DFT results

EuFCl [#129], uniaxial strain ε = +1% along [001]
functional: DFT-PBEsol
largest spin moment on one atom: 6.672 μB
energy relative to the unstrained cell: 0.231 meV/atom
uniaxial stress, positive in tension: 0.540 GPa

Zr-Ti-Co-Cu compound Zr2TiCo3Cu6 [#69], (001) biaxial strain, ε = +1.6%
functional: HISS
density of states within about 0.4 eV of the Fermi level: 0.236 states/eV per atom

Zr5BSn3 [#193], uniaxial strain ε = -0.5% along [1-100]
functional: DFT-r2SCAN
density of states within about 0.4 eV of the Fermi level: 0.547 states/eV per atom
energy relative to the unstrained cell: 0.335 meV/atom
uniaxial stress, positive in tension: -1.026 GPa

AgGaSnSe4 [Imma]
functional: DFT-PBEsol
bulk modulus: 64 GPa

Hf3B2 (hafnium boride) [#127]
functional: DFT-r2SCAN
volume: 14.5 Å³ per atom

AgScS2O8 [#12]
functional: MACE-MPA-0 (machine-learned potential)
formation energy: -1.89 eV per atom

ordered In0.25Al0.75P [#38], (100) biaxial strain, ε = +2%
functional: DFT-PBEsol
longest distance from P to its first shell of neighbours: 2.541 Å
strain normal to the (100) plane: -1.248 %

MoNb3C2N2 [#156]
functional: PET-OMat-S (machine-learned potential)
elastic constant C44: 136.3 GPa
Poisson's ratio (Hill average): 0.288
longitudinal speed of sound in a polycrystal: 7.870 km/s
transverse speed of sound in a polycrystal: 4.296 km/s
elastic Debye temperature: 643.9 K

AuVF6 (gold vanadium fluoride) [#148]
functional: HSE12
computed band gap: 2.42 eV

C10H10Br2N2Pd [#12]
functional: rVV10
remark: doubtful
electron effective mass: 1.29 electron masses

Nb2SSeTe2 [P3m1], P3m1 order with 27% unlike pairs
functional: vdW-DF3-opt1
remark: doubtful: it includes the strain energy of another functional's geometry
formation energy: -0.72 eV per atom

Fe3S4 (iron(II,III) sulfide) [#166]
functional: rVV10
remark: doubtful
mean distance to the nearest neighbour: 2.275 Å
mean distance from the Fe site to its first shell of neighbours: 2.291 Å

Co-Ru compound Co3Ru2 [#123]
functional: DFT-r2SCAN
elastic constant C13: 165.9 GPa
elastic constant C33: 223.5 GPa
elastic constant C44: 182.7 GPa
largest spin moment on one atom: 1.976 μB
Poisson's ratio (Hill average): 0.270
longitudinal speed of sound in a polycrystal: 5.655 km/s

In3Ga2AlP6 (indium gallium aluminum phosphide) [#6], sheared by +4.5% between the [010] and [100] axes
functional: PBEsol+D3
electron effective mass: 0.10 electron masses

Nb-Mo-Al compound Nb6Mo5Al [#71]
functional: PET-OMat-S (machine-learned potential)
formation energy: -0.13 eV per atom

LaMnPtGe2 (lanthanum manganese platinum germanide) [#119], (001) biaxial strain, ε = -1%
functional: PET-OMat-S (machine-learned potential)
volume: 19.3 Å³ per atom

Ti2NbSSe5 [#156], (0001) biaxial strain, ε = +1%
functional: r2SCAN+rVV10
volume: 21.9 Å³ per atom

Cu-Rh-Ni-Al compound CuRhNi2Al2 [#38]
functional: DFT-PBEsol
density of states within about 0.2 eV of the Fermi level: 0.494 states/eV per atom

Ti-Ir compound Ti2Ir [#140], in the Zr2Ir lattice
functional: r2SCAN+rVV10
density of states within about 0.2 eV of the Fermi level: 1.135 states/eV per atom

Mn-Fe-Ir compound Mn4FeIr3 [#139]
functional: DFT-PBEsol
magnetic moment: 1.85 μB per atom

ordered Zr1.5Ti1.5Ga [#187]
functional: r2SCAN-L
volume: 18.5 Å³ per atom

Cs3FeSe4 (cesium iron selenide) [#139]
functional: DFT-PBEsol
remark: not the ground state
formation energy: -0.62 eV per atom

In5AlP5Sb [P3m1]
functional: PET-OMAD-S (machine-learned potential)
volume: 25.8 Å³ per atom

Ge3Cl8 [#219]
functional: HSE06+D3(BJ)
electron effective mass: 1.04 electron masses